Computed values

Calculations on an O atom (bonded to 1 In, 1 Ga and 1 Zn; 3.53 Å from the defect) at interstitial H (charge -1; as H on metal; nearest metals In at 1.9 Å, In at 1.9 Å, Zn at 2.9 Å, Ga at 3.1 Å and Zn at 3.7 Å) in a-InGaZnO₄ model prepared by cooling at 270 K/ps with DFT-r2SCAN (remark: not checked against measurements; a learned potential made the glass; usually not the lowest form at this charge; without the cell's charged background, about 0.2 eV higher per unit of positive charge; with the core hole its sign may differ) yield an initial-state ΔBE(O 1s) vs. the O mean in the defect-free film of -0.17 eV and an O 1s binding energy shift in the initial-state approximation, relative to the same atom without the defect of -0.12 eV.